Calculated properties

Task: estimate the optB88-vdW//rev-vdW-DF2 result for Ru(Me-amd)2 adsorbed on Ru(10-15) (Me-amd: N,N'-dimethylacetamidinate) (remark: the same calculation in rev-vdW-DF2 missed its lab check).
Answer: energy of formation from Ru(s), CH₄(g), NH₃(g) and H₂(g) 4.61 eV

Q: What does HSE06 (relaxed in HSE06) give for molecular O₂ trapped interstitially in an amorphous In/Ga/Zn oxide, In:Ga:Zn = 1:3:6 (at a void-edge site hosting molecular O₂ (S = 1) at q = 0, neither O coordinated to a metal, E_F = E_C, O₂ gas reference) (remark: a learned potential made the glass; not checked against measurements, and a related check on crystals missed; without dispersion; one site in one model)?
A: The E_form, charge state 0 is 1.30 eV and the E_form, charge state -1 is 0.18 eV.

Q: What does rev-vdW-DF2 give for HCOO on Ni(111) (remark: this method missed its lab check)?
A: The reaction energy to form it from the gases H₂O, CH₄ and H₂ is 1.13 eV.

Q: What does HISS give for F on O's site in amorphous InGaZnO4 (at an O site originally bonded to Ga at 1.89 Å, Zn at 1.95 Å, In at 2.12 Å, Fermi level at the conduction band minimum, against ½F2 and ½O2) (remark: a learned potential made the glass; not checked against measurements; one site in one model)?
A: The E_form, charge state +1 is -0.57 eV and the E_form, charge state -1 is 1.80 eV.

Task: estimate the RPBE//rev-vdW-DF2 result for cyclo[CCHCH(O)CHCHCH]* on Mo(321) (remark: the same calculation in rev-vdW-DF2 missed its lab check).
Answer: reaction energy to form it from the gases H₂O, CH₄ and H₂ 6.98 eV

Q: What does HISS give for a water molecule taken up intact or as two OH groups by an amorphous oxide of indium, gallium and zinc in the atomic ratio 2:3:1 (mean over sites beside voids, Fermi level at the conduction band minimum, against water vapour) (remark: a learned potential made the glass; not checked against measurements, and a related check on crystals missed; without dispersion)?
A: The formation energy (charge 0, as two hydroxyls) is -0.93 eV and the formation energy (charge 0, as a whole molecule) is -0.28 eV.

Q: What does RPBE//rev-vdW-DF2 give for CH₂CNHC on Rh(111) (remark: the same calculation in rev-vdW-DF2 missed its lab check)?
A: The reaction energy to form it from the gases CH₄, NH₃ and H₂ is 5.32 eV.

Q: What does r2SCAN+rVV10//rev-vdW-DF2 give for Ir(cyclo[C(CHCH3)CHCHCHCH]) adsorbed on Al/Ir-terminated IrAl(110) (remark: the same calculation in rev-vdW-DF2 missed its lab check)?
A: The reaction energy of formation from solid iridium, gaseous CH₄ and gaseous H₂ is 7.44 eV.

Q: What does RPBE//rev-vdW-DF2 give for atomic H adsorbed on Ir(111) precovered with 3.9 I per nm² (1.03 nm² cell) (remark: the same calculation in rev-vdW-DF2 missed its lab check on clean surfaces)?
A: The formation energy relative to H₂(g) is -0.25 eV and the change in adsorption energy relative to the clean surface (positive = weaker binding) is 0.12 eV.

Q: What does rev-vdW-DF2 give for the SiHCl₂ adsorbate on a NiSi(111) slab with Ni/Si termination and 1.9 preadsorbed C5H5 per nm² (slab cell with a surface area of 1.54 nm²) (remark: this method missed its lab check on clean surfaces)?
A: The reaction energy to form it from the gases HCl, SiH₄ and H₂ is -2.82 eV.